Relaxed structures from a DFT study of Ni at the Σ9 (114)[1-10] symmetric tilt grain boundary in fcc Rh

They can include metastable forms and reference structures, such as a clean host or a free molecule. Learned potentials proposed many of the starting structures, and made any amorphous part.

A periodic cell (NiRh215, net moment 3 μB), relaxed in r2SCAN with the first 32 atoms held:
216
Lattice="10.7498 0 0 5.3749 11.4019 0 0 0 24.5042" pbc="T T T"
Rh 3.359 2.843 0.064
Rh 6.047 2.843 0.064
Rh 8.734 2.843 0.064
Rh 11.422 2.843 0.064
Rh 6.047 10.683 0.658
Rh 8.734 10.683 0.658
Rh 11.422 10.683 0.658
Rh 14.109 10.683 0.658
Rh 3.359 6.33 1.08
Rh 6.047 6.33 1.08
Rh 8.734 6.33 1.08
Rh 11.422 6.33 1.08
Rh 2.016 1.375 1.727
Rh 4.703 1.375 1.727
Rh 7.39 1.375 1.727
Rh 10.078 1.375 1.727
Rh 3.359 7.076 22.777
Rh 6.047 7.076 22.777
Rh 8.734 7.076 22.777
Rh 11.422 7.076 22.777
Rh 2.016 0.629 23.424
Rh 4.703 0.629 23.424
Rh 7.39 0.629 23.424
Rh 10.078 0.629 23.424
Rh 4.703 4.982 23.847
Rh 7.39 4.982 23.847
Rh 10.078 4.982 23.847
Rh 12.766 4.982 23.847
Rh 4.703 8.544 24.44
Rh 7.39 8.544 24.44
Rh 10.078 8.544 24.44
Rh 12.766 8.544 24.44
Rh 2.014 4.12 2.228
Rh 4.702 4.119 2.228
Rh 7.389 4.119 2.229
Rh 10.077 4.12 2.228
Rh 6.046 8.622 2.241
Rh 8.733 8.623 2.241
Rh 11.421 8.623 2.241
Rh 14.108 8.622 2.241
Rh 6.047 11.059 3.2
Rh 8.734 11.06 3.2
Rh 11.422 11.06 3.201
Rh 14.11 11.06 3.2
Rh 4.703 6.618 3.376
Rh 7.39 6.618 3.376
Rh 10.078 6.618 3.376
Rh 12.765 6.618 3.376
Rh 3.359 2.263 3.848
Rh 6.047 2.263 3.849
Rh 8.735 2.262 3.848
Rh 11.422 2.263 3.847
Rh 4.703 9.161 4.446
Rh 7.39 9.161 4.446
Rh 10.078 9.162 4.446
Rh 12.765 9.162 4.446
Rh 3.358 4.721 4.655
Rh 6.046 4.721 4.655
Rh 8.734 4.721 4.655
Rh 11.421 4.721 4.655
Rh 2.016 0.372 5.332
Rh 4.702 0.374 5.334
Rh 7.392 0.373 5.334
Rh 10.078 0.372 5.332
Rh 6.047 7.219 5.631
Rh 8.735 7.218 5.63
Rh 11.422 7.22 5.63
Rh 14.108 7.219 5.63
Rh 2.014 2.845 6.133
Rh 4.702 2.846 6.133
Rh 7.392 2.846 6.133
Rh 10.079 2.845 6.133
Rh 6.047 9.868 6.632
Rh 8.734 9.869 6.631
Rh 11.421 9.873 6.631
Rh 14.109 9.869 6.631
Rh 4.701 5.315 6.931
Rh 7.392 5.315 6.931
Rh 10.079 5.315 6.93
Rh 12.764 5.315 6.93
Rh 0.672 0.969 7.606
Rh 3.359 0.969 7.605
Rh 6.047 0.971 7.605
Rh 8.735 0.969 7.605
Rh 4.699 7.924 7.816
Rh 7.395 7.924 7.816
Rh 10.079 7.928 7.815
Rh 12.764 7.929 7.815
Rh 3.352 3.423 8.425
Rh 6.047 3.428 8.416
Rh 8.742 3.423 8.425
Rh 11.422 3.424 8.429
Rh 7.39 10.474 8.882
Rh 10.078 10.477 8.884
Rh 12.765 10.477 8.884
Rh 15.453 10.474 8.882
Rh 3.353 6.028 9.063
Rh 6.047 6.032 9.058
Rh 8.74 6.028 9.063
Rh 11.421 6.027 9.063
Rh 2.011 1.571 10.047
Rh 4.702 1.574 10.034
Rh 7.395 1.574 10.034
Rh 10.085 1.571 10.049
Rh 6.048 8.473 10.017
Rh 8.736 8.473 10.018
Rh 11.423 8.474 10.017
Rh 14.109 8.473 10.018
Rh 4.698 4.32 10.529
Rh 7.397 4.321 10.529
Rh 10.097 4.303 10.564
Rh 12.747 4.303 10.565
Rh 6.047 10.766 11.178
Rh 8.73 10.771 11.178
Rh 11.422 10.769 11.179
Rh 14.113 10.771 11.178
Rh 3.357 6.412 11.595
Rh 6.047 6.412 11.594
Rh 8.736 6.412 11.595
Rh 11.421 6.414 11.593
Ni 11.421 2.845 12.183
Rh 3.369 2.862 12.198
Rh 6.046 2.862 12.192
Rh 8.724 2.862 12.199
Rh 4.701 8.548 12.321
Rh 7.391 8.547 12.321
Rh 10.078 8.553 12.321
Rh 12.764 8.553 12.321
Rh 4.698 0.724 12.906
Rh 7.394 0.724 12.906
Rh 1.995 0.755 12.887
Rh 10.097 0.755 12.886
Rh 4.702 5.077 13.336
Rh 7.392 5.078 13.337
Rh 10.085 5.077 13.331
Rh 12.759 5.077 13.331
Rh 6.046 10.042 13.96
Rh 8.729 10.042 13.967
Rh 11.421 10.033 13.973
Rh 14.113 10.042 13.967
Rh 1.999 2.788 14.472
Rh 4.699 2.783 14.493
Rh 7.395 2.784 14.493
Rh 10.094 2.788 14.473
Rh 6.048 7.283 14.478
Rh 8.734 7.29 14.484
Rh 11.422 7.282 14.475
Rh 14.11 7.29 14.484
Rh 4.701 0.346 15.445
Rh 7.392 0.346 15.445
Rh 2.014 0.351 15.434
Rh 10.08 0.351 15.434
Rh 3.356 4.785 15.623
Rh 6.047 4.784 15.626
Rh 8.738 4.785 15.623
Rh 11.422 4.785 15.623
Rh 4.705 9.141 16.084
Rh 7.39 9.141 16.085
Rh 10.077 9.141 16.087
Rh 12.768 9.141 16.087
Rh 3.355 2.242 16.689
Rh 6.047 2.241 16.693
Rh 8.738 2.242 16.689
Rh 11.422 2.246 16.689
Rh 4.703 6.682 16.902
Rh 7.389 6.682 16.902
Rh 10.077 6.683 16.902
Rh 12.765 6.683 16.902
Rh 6.046 11.028 17.57
Rh 8.731 11.028 17.572
Rh 11.421 11.027 17.574
Rh 14.111 11.028 17.571
Rh 2.016 4.183 17.878
Rh 4.703 4.182 17.876
Rh 7.391 4.182 17.876
Rh 10.078 4.183 17.878
Rh 6.046 8.556 18.373
Rh 8.734 8.556 18.373
Rh 11.421 8.557 18.374
Rh 14.109 8.556 18.373
Rh 2.013 1.526 18.875
Rh 4.698 1.528 18.87
Rh 7.394 1.528 18.87
Rh 10.079 1.526 18.875
Rh 3.36 6.084 19.176
Rh 6.047 6.084 19.177
Rh 8.734 6.084 19.176
Rh 11.422 6.084 19.176
Rh 7.39 10.429 19.848
Rh 10.078 10.43 19.848
Rh 12.766 10.43 19.848
Rh 15.454 10.429 19.848
Rh 3.358 3.467 20.059
Rh 6.046 3.465 20.058
Rh 8.734 3.467 20.059
Rh 11.421 3.466 20.06
Rh 4.702 7.971 20.659
Rh 7.389 7.971 20.659
Rh 10.076 7.972 20.658
Rh 12.764 7.972 20.658
Rh 0.671 0.921 21.13
Rh 3.359 0.922 21.128
Rh 6.046 0.922 21.126
Rh 8.733 0.922 21.128
Rh 4.703 5.362 21.306
Rh 7.39 5.362 21.306
Rh 10.077 5.363 21.306
Rh 12.765 5.363 21.306
Rh 2.015 2.924 22.264
Rh 4.703 2.924 22.263
Rh 7.39 2.924 22.263
Rh 10.077 2.924 22.264
Rh 6.046 9.824 22.28
Rh 8.733 9.824 22.278
Rh 11.421 9.825 22.277
Rh 14.108 9.824 22.277

A periodic cell (NiRh215, net moment 3.9 μB), relaxed in r2SCAN with the first 32 atoms held:
216
Lattice="10.7498 0 0 5.3749 11.4019 0 0 0 24.5042" pbc="T T T"
Rh 3.359 2.843 0.064
Rh 6.047 2.843 0.064
Rh 8.734 2.843 0.064
Rh 11.422 2.843 0.064
Rh 6.047 10.683 0.658
Rh 8.734 10.683 0.658
Rh 11.422 10.683 0.658
Rh 14.109 10.683 0.658
Rh 3.359 6.33 1.08
Rh 6.047 6.33 1.08
Rh 8.734 6.33 1.08
Rh 11.422 6.33 1.08
Rh 2.016 1.375 1.727
Rh 4.703 1.375 1.727
Rh 7.39 1.375 1.727
Rh 10.078 1.375 1.727
Rh 3.359 7.076 22.777
Rh 6.047 7.076 22.777
Rh 8.734 7.076 22.777
Rh 11.422 7.076 22.777
Rh 2.016 0.629 23.424
Rh 4.703 0.629 23.424
Rh 7.39 0.629 23.424
Rh 10.078 0.629 23.424
Rh 4.703 4.982 23.847
Rh 7.39 4.982 23.847
Rh 10.078 4.982 23.847
Rh 12.766 4.982 23.847
Rh 4.703 8.544 24.44
Rh 7.39 8.544 24.44
Rh 10.078 8.544 24.44
Rh 12.766 8.544 24.44
Rh 2.014 4.122 2.225
Rh 4.702 4.123 2.227
Rh 7.389 4.123 2.227
Rh 10.077 4.122 2.225
Rh 6.046 8.626 2.244
Rh 8.732 8.625 2.242
Rh 11.42 8.625 2.24
Rh 14.109 8.625 2.242
Rh 6.047 11.064 3.2
Rh 8.734 11.064 3.2
Rh 11.422 11.063 3.199
Rh 14.11 11.064 3.2
Rh 4.703 6.623 3.375
Rh 7.391 6.623 3.375
Rh 10.079 6.622 3.375
Rh 12.765 6.622 3.375
Rh 3.359 2.268 3.845
Rh 6.047 2.268 3.846
Rh 8.734 2.268 3.845
Rh 11.422 2.269 3.845
Rh 10.078 9.167 4.445
Rh 12.765 9.167 4.445
Rh 4.7 9.17 4.45
Rh 7.392 9.17 4.45
Rh 3.359 4.726 4.653
Rh 6.046 4.727 4.653
Rh 8.734 4.726 4.653
Rh 11.421 4.727 4.655
Rh 2.016 0.382 5.333
Rh 4.703 0.38 5.33
Rh 7.391 0.38 5.33
Rh 10.078 0.382 5.333
Rh 6.047 7.227 5.628
Rh 8.735 7.225 5.628
Rh 11.422 7.228 5.631
Rh 14.108 7.225 5.628
Rh 2.015 2.853 6.128
Rh 4.702 2.852 6.13
Rh 7.391 2.852 6.13
Rh 10.079 2.853 6.128
Rh 6.047 9.881 6.631
Rh 8.735 9.881 6.631
Rh 11.421 9.882 6.632
Rh 14.108 9.881 6.631
Rh 4.703 5.324 6.926
Rh 7.39 5.324 6.926
Rh 10.077 5.325 6.928
Rh 12.765 5.325 6.928
Rh 0.672 0.982 7.611
Rh 3.361 0.98 7.607
Rh 6.047 0.975 7.608
Rh 8.734 0.98 7.607
Rh 4.702 7.939 7.811
Rh 7.392 7.939 7.811
Rh 10.082 7.943 7.815
Rh 12.762 7.943 7.815
Rh 3.358 3.438 8.411
Rh 6.047 3.437 8.411
Rh 8.736 3.438 8.411
Rh 11.422 3.453 8.413
Rh 7.396 10.485 8.884
Rh 10.085 10.487 8.897
Rh 12.758 10.487 8.897
Rh 15.447 10.485 8.884
Rh 3.359 6.041 9.056
Rh 6.047 6.043 9.056
Rh 8.734 6.041 9.056
Rh 11.421 6.049 9.064
Rh 2.019 1.579 10.03
Rh 4.707 1.582 10.024
Rh 7.388 1.582 10.024
Rh 10.076 1.578 10.031
Rh 6.047 8.48 10.014
Rh 8.741 8.479 10.012
Rh 11.422 8.505 10.029
Rh 14.104 8.479 10.012
Rh 4.703 4.329 10.53
Rh 7.391 4.329 10.53
Rh 10.076 4.327 10.535
Rh 12.768 4.327 10.535
Ni 11.422 10.832 11.125
Rh 6.047 10.774 11.171
Rh 8.755 10.756 11.178
Rh 14.088 10.756 11.178
Rh 3.357 6.419 11.596
Rh 6.047 6.418 11.597
Rh 8.736 6.419 11.596
Rh 11.421 6.432 11.603
Rh 3.363 2.842 12.184
Rh 6.046 2.844 12.182
Rh 8.73 2.842 12.184
Rh 11.421 2.847 12.184
Rh 4.702 8.552 12.317
Rh 7.39 8.552 12.317
Rh 10.08 8.566 12.31
Rh 12.762 8.566 12.31
Rh 2.021 0.711 12.906
Rh 4.727 0.689 12.877
Rh 7.365 0.69 12.877
Rh 10.072 0.711 12.906
Rh 4.702 5.064 13.328
Rh 7.392 5.064 13.328
Rh 10.079 5.067 13.33
Rh 12.764 5.067 13.33
Rh 6.046 10.024 13.975
Rh 8.734 10.027 13.973
Rh 11.421 10.013 13.973
Rh 14.108 10.027 13.973
Rh 2.017 2.772 14.486
Rh 4.704 2.767 14.483
Rh 7.39 2.767 14.483
Rh 10.077 2.772 14.486
Rh 6.047 7.274 14.469
Rh 8.734 7.276 14.481
Rh 11.422 7.278 14.468
Rh 14.111 7.277 14.482
Rh 2.016 0.335 15.446
Rh 4.706 0.336 15.437
Rh 7.387 0.336 15.437
Rh 10.077 0.336 15.446
Rh 3.358 4.774 15.622
Rh 6.047 4.768 15.621
Rh 8.735 4.775 15.622
Rh 11.422 4.775 15.622
Rh 4.704 9.13 16.092
Rh 7.392 9.13 16.092
Rh 10.078 9.131 16.094
Rh 12.767 9.131 16.094
Rh 3.361 2.232 16.69
Rh 6.047 2.229 16.69
Rh 8.732 2.231 16.69
Rh 11.422 2.232 16.691
Rh 4.703 6.67 16.895
Rh 7.388 6.67 16.896
Rh 10.076 6.671 16.9
Rh 12.765 6.671 16.9
Rh 6.046 11.02 17.575
Rh 8.734 11.02 17.574
Rh 11.421 11.021 17.574
Rh 14.107 11.02 17.574
Rh 2.016 4.173 17.875
Rh 4.703 4.173 17.875
Rh 7.391 4.173 17.875
Rh 10.078 4.173 17.875
Rh 6.047 8.548 18.376
Rh 8.734 8.548 18.375
Rh 11.421 8.547 18.375
Rh 14.109 8.548 18.375
Rh 2.015 1.521 18.875
Rh 4.702 1.52 18.876
Rh 7.39 1.52 18.876
Rh 10.077 1.521 18.875
Rh 3.36 6.076 19.174
Rh 6.047 6.076 19.173
Rh 8.733 6.076 19.174
Rh 11.422 6.075 19.175
Rh 7.391 10.424 19.85
Rh 10.079 10.423 19.85
Rh 12.765 10.423 19.849
Rh 15.453 10.424 19.85
Rh 3.359 3.462 20.059
Rh 6.046 3.462 20.059
Rh 8.734 3.462 20.059
Rh 11.421 3.462 20.059
Rh 4.702 7.965 20.658
Rh 7.389 7.966 20.658
Rh 10.077 7.965 20.658
Rh 12.764 7.965 20.658
Rh 0.671 0.918 21.129
Rh 3.359 0.917 21.129
Rh 6.046 0.917 21.129
Rh 8.733 0.917 21.129
Rh 4.702 5.36 21.306
Rh 7.39 5.36 21.306
Rh 10.077 5.359 21.306
Rh 12.765 5.359 21.306
Rh 2.015 2.922 22.264
Rh 4.703 2.922 22.264
Rh 7.39 2.922 22.264
Rh 10.077 2.922 22.264
Rh 6.046 9.821 22.277
Rh 8.733 9.821 22.279
Rh 11.421 9.821 22.28
Rh 14.108 9.821 22.279

A periodic cell (NiRh215, net moment 2.7 μB), relaxed in r2SCAN with the first 32 atoms held:
216
Lattice="10.7498 0 0 5.3749 11.4019 0 0 0 24.5042" pbc="T T T"
Rh 3.359 2.843 0.064
Rh 6.047 2.843 0.064
Rh 8.734 2.843 0.064
Rh 11.422 2.843 0.064
Rh 6.047 10.683 0.658
Rh 8.734 10.683 0.658
Rh 11.422 10.683 0.658
Rh 14.109 10.683 0.658
Rh 3.359 6.33 1.08
Rh 6.047 6.33 1.08
Rh 8.734 6.33 1.08
Rh 11.422 6.33 1.08
Rh 2.016 1.375 1.727
Rh 4.703 1.375 1.727
Rh 7.39 1.375 1.727
Rh 10.078 1.375 1.727
Rh 3.359 7.076 22.777
Rh 6.047 7.076 22.777
Rh 8.734 7.076 22.777
Rh 11.422 7.076 22.777
Rh 2.016 0.629 23.424
Rh 4.703 0.629 23.424
Rh 7.39 0.629 23.424
Rh 10.078 0.629 23.424
Rh 4.703 4.982 23.847
Rh 7.39 4.982 23.847
Rh 10.078 4.982 23.847
Rh 12.766 4.982 23.847
Rh 4.703 8.544 24.44
Rh 7.39 8.544 24.44
Rh 10.078 8.544 24.44
Rh 12.766 8.544 24.44
Rh 2.014 4.122 2.227
Rh 4.702 4.122 2.225
Rh 7.389 4.122 2.223
Rh 10.077 4.122 2.226
Rh 6.045 8.624 2.24
Rh 8.733 8.624 2.24
Rh 11.421 8.625 2.24
Rh 14.108 8.625 2.241
Rh 6.047 11.061 3.198
Rh 8.734 11.061 3.198
Rh 11.421 11.064 3.201
Rh 14.11 11.064 3.201
Rh 4.703 6.621 3.373
Rh 7.39 6.622 3.374
Rh 10.078 6.621 3.373
Rh 12.765 6.621 3.375
Rh 3.359 2.266 3.846
Rh 6.047 2.269 3.843
Rh 8.734 2.269 3.842
Rh 11.422 2.266 3.845
Rh 4.703 9.164 4.444
Rh 7.39 9.163 4.447
Rh 10.077 9.164 4.444
Rh 12.765 9.166 4.446
Rh 3.358 4.725 4.654
Rh 6.047 4.726 4.65
Rh 8.733 4.725 4.65
Rh 11.421 4.725 4.654
Rh 2.016 0.377 5.328
Rh 4.705 0.378 5.327
Rh 7.391 0.379 5.329
Rh 10.076 0.378 5.326
Rh 6.044 7.221 5.628
Rh 8.737 7.221 5.628
Rh 11.422 7.225 5.627
Rh 14.108 7.225 5.627
Rh 2.015 2.849 6.133
Rh 4.705 2.852 6.125
Rh 7.39 2.852 6.131
Rh 10.075 2.852 6.125
Rh 6.048 9.879 6.628
Rh 8.733 9.879 6.628
Rh 11.42 9.879 6.63
Rh 14.11 9.879 6.63
Rh 4.703 5.324 6.925
Rh 7.39 5.325 6.927
Rh 10.078 5.324 6.925
Rh 12.765 5.32 6.929
Rh 0.674 0.979 7.599
Rh 3.358 0.979 7.599
Rh 6.046 0.979 7.601
Rh 8.736 0.978 7.601
Rh 4.705 7.939 7.812
Rh 7.391 7.935 7.811
Rh 10.077 7.939 7.812
Rh 12.766 7.935 7.812
Rh 3.354 3.426 8.412
Rh 6.042 3.433 8.41
Rh 8.738 3.433 8.41
Rh 11.427 3.426 8.413
Rh 7.391 10.495 8.879
Rh 10.072 10.489 8.881
Rh 12.765 10.488 8.882
Rh 15.458 10.489 8.881
Rh 3.358 6.04 9.057
Rh 6.045 6.039 9.056
Rh 8.736 6.039 9.056
Rh 11.422 6.04 9.057
Ni 2.016 1.575 10.01
Rh 4.655 1.577 10.041
Rh 7.391 1.579 10.028
Rh 10.128 1.576 10.041
Rh 6.049 8.483 10.015
Rh 8.733 8.483 10.015
Rh 11.421 8.483 10.013
Rh 14.111 8.483 10.013
Rh 4.697 4.319 10.525
Rh 7.391 4.319 10.524
Rh 10.084 4.319 10.525
Rh 12.766 4.313 10.525
Rh 6.053 10.779 11.172
Rh 8.728 10.779 11.172
Rh 11.418 10.772 11.174
Rh 14.112 10.772 11.174
Rh 3.359 6.418 11.594
Rh 6.047 6.416 11.591
Rh 8.733 6.416 11.591
Rh 11.421 6.418 11.594
Rh 11.425 2.85 12.186
Rh 3.354 2.85 12.187
Rh 6.043 2.857 12.19
Rh 8.736 2.857 12.19
Rh 4.7 8.55 12.319
Rh 10.079 8.549 12.319
Rh 7.39 8.551 12.318
Rh 12.765 8.556 12.316
Rh 2.015 0.715 12.906
Rh 4.702 0.718 12.911
Rh 7.39 0.72 12.905
Rh 10.078 0.718 12.91
Rh 4.705 5.077 13.334
Rh 7.391 5.073 13.332
Rh 10.076 5.077 13.334
Rh 12.765 5.066 13.326
Rh 6.045 10.025 13.975
Rh 8.734 10.025 13.975
Rh 11.421 10.029 13.976
Rh 14.108 10.029 13.976
Rh 2.016 2.778 14.488
Rh 4.702 2.78 14.492
Rh 7.39 2.779 14.49
Rh 10.079 2.78 14.492
Rh 6.047 7.277 14.479
Rh 8.735 7.277 14.479
Rh 11.423 7.284 14.478
Rh 14.11 7.284 14.478
Rh 2.016 0.337 15.449
Rh 4.703 0.34 15.449
Rh 7.391 0.34 15.447
Rh 10.078 0.34 15.449
Rh 3.358 4.781 15.625
Rh 6.047 4.781 15.627
Rh 8.734 4.781 15.627
Rh 11.423 4.781 15.625
Rh 4.703 9.135 16.095
Rh 7.391 9.134 16.093
Rh 10.079 9.135 16.095
Rh 12.766 9.136 16.095
Rh 3.358 2.236 16.696
Rh 6.046 2.238 16.692
Rh 8.735 2.238 16.692
Rh 11.422 2.236 16.696
Rh 4.702 6.677 16.903
Rh 7.39 6.677 16.904
Rh 10.077 6.677 16.903
Rh 12.764 6.677 16.901
Rh 6.046 11.024 17.578
Rh 8.734 11.023 17.578
Rh 11.421 11.024 17.579
Rh 14.108 11.024 17.579
Rh 2.016 4.178 17.877
Rh 4.703 4.178 17.878
Rh 7.391 4.176 17.879
Rh 10.079 4.178 17.878
Rh 6.047 8.551 18.377
Rh 8.734 8.551 18.378
Rh 11.421 8.552 18.378
Rh 14.109 8.552 18.378
Rh 2.015 1.523 18.878
Rh 4.703 1.523 18.878
Rh 7.39 1.524 18.876
Rh 10.077 1.523 18.878
Rh 3.36 6.08 19.177
Rh 6.047 6.079 19.177
Rh 8.734 6.079 19.177
Rh 11.422 6.08 19.177
Rh 7.391 10.426 19.852
Rh 10.078 10.426 19.853
Rh 12.766 10.426 19.853
Rh 15.453 10.426 19.853
Rh 3.359 3.464 20.06
Rh 6.046 3.464 20.061
Rh 8.734 3.464 20.061
Rh 11.421 3.464 20.06
Rh 4.702 7.968 20.66
Rh 7.389 7.968 20.66
Rh 10.077 7.968 20.66
Rh 12.764 7.968 20.66
Rh 0.671 0.919 21.131
Rh 3.359 0.919 21.131
Rh 6.046 0.92 21.131
Rh 8.734 0.92 21.131
Rh 4.702 5.361 21.307
Rh 7.39 5.361 21.307
Rh 10.078 5.361 21.307
Rh 12.765 5.361 21.307
Rh 2.015 2.923 22.264
Rh 4.702 2.923 22.265
Rh 7.39 2.923 22.264
Rh 10.078 2.923 22.265
Rh 6.046 9.822 22.281
Rh 8.733 9.822 22.281
Rh 11.421 9.822 22.281
Rh 14.108 9.822 22.281

A slab (NiRh215, net moment 7.8 μB), relaxed in r2SCAN with the first 32 atoms held:
216
Lattice="10.7498 0 0 5.3749 11.4019 0 0 0 37.09" pbc="T T F"
Rh 3.36 7.096 17.914
Rh 6.048 7.096 17.914
Rh 8.735 7.096 17.914
Rh 11.423 7.096 17.914
Rh 2.017 0.627 18.522
Rh 4.704 0.627 18.522
Rh 7.391 0.627 18.522
Rh 10.079 0.627 18.522
Rh 4.704 5.004 19.015
Rh 7.391 5.004 19.015
Rh 10.079 5.004 19.015
Rh 12.767 5.004 19.015
Rh 4.704 8.548 19.587
Rh 7.391 8.548 19.587
Rh 10.079 8.548 19.587
Rh 12.767 8.548 19.587
Rh 3.36 2.859 19.709
Rh 6.048 2.859 19.709
Rh 8.735 2.859 19.709
Rh 11.423 2.859 19.709
Rh 6.048 10.693 20.263
Rh 8.735 10.693 20.263
Rh 11.423 10.693 20.263
Rh 14.11 10.693 20.263
Rh 3.36 6.315 20.772
Rh 6.048 6.315 20.772
Rh 8.735 6.315 20.772
Rh 11.423 6.315 20.772
Rh 2.017 1.376 21.355
Rh 4.704 1.376 21.355
Rh 7.391 1.376 21.355
Rh 10.079 1.376 21.355
Rh 3.352 5.961 6.492
Rh 6.048 5.956 6.496
Rh 8.745 5.961 6.492
Ni 11.423 6.008 6.588
Rh 3.36 3.244 7.388
Rh 6.048 3.248 7.387
Rh 8.736 3.244 7.388
Rh 11.423 3.225 7.391
Rh 4.697 7.889 7.693
Rh 7.398 7.889 7.693
Rh 10.082 7.894 7.699
Rh 12.764 7.894 7.699
Rh 2.02 0.876 7.958
Rh 4.705 0.886 7.961
Rh 7.39 0.886 7.961
Rh 10.075 0.876 7.958
Rh 4.693 5.331 8.574
Rh 7.403 5.331 8.573
Rh 10.094 5.323 8.563
Rh 12.753 5.323 8.562
Rh 6.049 9.927 8.888
Rh 8.732 9.938 8.891
Rh 11.423 9.926 8.886
Rh 14.115 9.938 8.892
Rh 2.017 2.853 9.572
Rh 4.705 2.856 9.577
Rh 7.392 2.856 9.577
Rh 10.079 2.853 9.572
Rh 6.048 7.317 9.891
Rh 8.738 7.316 9.894
Rh 11.423 7.314 9.891
Rh 14.108 7.316 9.894
Rh 2.017 0.307 10.419
Rh 4.705 0.311 10.421
Rh 7.391 0.311 10.421
Rh 10.079 0.308 10.419
Rh 3.362 4.775 10.816
Rh 6.048 4.779 10.806
Rh 8.734 4.775 10.816
Rh 11.423 4.775 10.81
Rh 4.705 9.21 11.217
Rh 7.392 9.209 11.217
Rh 10.08 9.21 11.215
Rh 12.767 9.21 11.215
Rh 3.359 2.222 11.754
Rh 6.048 2.223 11.754
Rh 8.737 2.222 11.754
Rh 11.423 2.224 11.751
Rh 4.704 6.693 12.117
Rh 7.392 6.693 12.117
Rh 10.08 6.69 12.119
Rh 12.766 6.69 12.119
Rh 6.048 11.08 12.634
Rh 8.736 11.079 12.636
Rh 11.423 11.08 12.635
Rh 14.11 11.079 12.636
Rh 2.016 4.149 13.04
Rh 10.08 4.149 13.04
Rh 4.702 4.151 13.035
Rh 7.394 4.151 13.035
Rh 6.048 8.591 13.504
Rh 8.736 8.592 13.503
Rh 11.423 8.592 13.504
Rh 14.11 8.592 13.503
Rh 2.017 1.557 13.975
Rh 4.704 1.558 13.976
Rh 7.392 1.558 13.976
Rh 10.079 1.557 13.975
Rh 6.048 6.081 14.349
Rh 3.36 6.081 14.35
Rh 8.735 6.081 14.35
Rh 11.422 6.081 14.351
Rh 7.392 10.46 14.945
Rh 10.08 10.46 14.945
Rh 12.767 10.46 14.945
Rh 15.455 10.46 14.946
Rh 3.361 3.476 15.216
Rh 6.048 3.478 15.213
Rh 8.735 3.476 15.216
Rh 11.423 3.475 15.217
Rh 4.704 7.989 15.783
Rh 7.391 7.989 15.783
Rh 10.079 7.989 15.783
Rh 12.766 7.989 15.783
Rh 0.673 0.944 16.234
Rh 3.361 0.944 16.234
Rh 6.048 0.945 16.234
Rh 8.735 0.944 16.234
Rh 4.704 5.369 16.477
Rh 7.391 5.369 16.477
Rh 10.079 5.369 16.478
Rh 12.766 5.369 16.478
Rh 2.017 2.935 17.415
Rh 4.705 2.935 17.415
Rh 7.392 2.935 17.414
Rh 10.079 2.935 17.415
Rh 6.047 9.838 17.383
Rh 8.735 9.837 17.384
Rh 11.422 9.838 17.382
Rh 14.11 9.837 17.384
Rh 2.016 4.139 21.917
Rh 4.703 4.139 21.918
Rh 7.391 4.139 21.918
Rh 10.078 4.139 21.917
Rh 6.048 8.629 21.876
Rh 8.735 8.629 21.876
Rh 11.423 8.628 21.876
Rh 14.11 8.629 21.876
Rh 6.047 11.061 22.809
Rh 8.735 11.061 22.809
Rh 11.422 11.061 22.809
Rh 14.109 11.062 22.809
Rh 4.704 6.648 23.067
Rh 7.391 6.648 23.067
Rh 10.079 6.648 23.067
Rh 12.766 6.648 23.067
Rh 3.36 2.279 23.474
Rh 6.048 2.279 23.474
Rh 8.735 2.279 23.473
Rh 11.422 2.279 23.474
Rh 4.704 9.17 24.077
Rh 7.391 9.17 24.077
Rh 10.079 9.169 24.077
Rh 12.766 9.17 24.077
Rh 3.361 4.753 24.35
Rh 6.048 4.753 24.35
Rh 8.736 4.753 24.35
Rh 11.423 4.753 24.35
Rh 2.016 0.363 24.935
Rh 4.704 0.363 24.935
Rh 7.391 0.363 24.935
Rh 10.079 0.363 24.935
Rh 6.048 7.27 25.341
Rh 8.735 7.27 25.341
Rh 11.422 7.27 25.341
Rh 14.11 7.27 25.341
Rh 2.016 2.875 25.753
Rh 4.704 2.875 25.753
Rh 7.391 2.875 25.753
Rh 10.079 2.875 25.753
Rh 6.047 9.843 26.273
Rh 8.735 9.843 26.273
Rh 11.422 9.843 26.273
Rh 14.11 9.843 26.273
Rh 4.704 5.375 26.63
Rh 7.391 5.375 26.63
Rh 10.079 5.375 26.63
Rh 12.766 5.375 26.63
Rh 0.673 0.959 27.148
Rh 3.36 0.959 27.148
Rh 6.048 0.959 27.148
Rh 8.735 0.959 27.148
Rh 4.703 7.888 27.569
Rh 7.39 7.888 27.569
Rh 10.078 7.888 27.569
Rh 12.765 7.888 27.569
Rh 3.36 3.464 27.984
Rh 6.047 3.464 27.984
Rh 8.735 3.464 27.984
Rh 11.422 3.464 27.984
Rh 7.392 10.46 28.474
Rh 10.079 10.46 28.474
Rh 12.767 10.46 28.474
Rh 15.454 10.46 28.475
Rh 3.36 6.038 28.925
Rh 6.048 6.038 28.925
Rh 8.735 6.038 28.925
Rh 11.423 6.038 28.925
Rh 2.017 1.624 29.428
Rh 4.705 1.624 29.428
Rh 7.392 1.624 29.428
Rh 10.079 1.624 29.428
Rh 6.048 8.568 29.725
Rh 8.736 8.568 29.725
Rh 11.423 8.568 29.725
Rh 14.11 8.568 29.725
Rh 2.017 4.142 30.102
Rh 4.704 4.142 30.102
Rh 7.392 4.142 30.102
Rh 10.079 4.142 30.102
Rh 6.048 11.108 30.59
Rh 8.735 11.108 30.59
Rh 11.423 11.108 30.59
Rh 14.11 11.108 30.59
